Calculated properties

Pt3Pd2In (Fddd); PET-OMAD-S (machine-learned potential); shear modulus (Hill average): 59.81 GPa; Young's modulus (Hill average): 163.6 GPa; Poisson's ratio (Hill average): 0.368; longitudinal speed of sound in a polycrystal: 4.180 km/s; transverse speed of sound in a polycrystal: 1.911 km/s; elastic Debye temperature: 257.6 K